DFT results

CCSD(T)//ωB97X-D3(BJ) predicts that dissociative attachment (e + AsH → As⁻ + H, gas phase) (remark: not checked against measurements) has a thermochemical onset at 0 K of 1.97 eV.
CCSD(T)//ωB97X-D3(BJ) predicts that the gas-phase dissociative electron attachment e⁻ + MgH(iPr) → MgH + iPr⁻ (remark: not checked against measurements) has a thermochemical onset at 0 K of 2.45 eV.
B2GP-PLYP-D3(BJ)//ωB97X-D3(BJ) gives the gas-phase dissociative electron attachment e⁻ + Zr(allyl)Cl3 → ZrCl3 + allyl⁻ (remark: not checked against measurements) a thermochemical onset at 0 K of 2.38 eV.
PBE0-D3(BJ)//ωB97X-D3(BJ) gives the gas-phase dissociative electron attachment e⁻ + Si(NMe2)(OH) → Si(OH)⁻ + NMe2 (remark: not checked against measurements) a thermochemical onset at 0 K of 3.35 eV.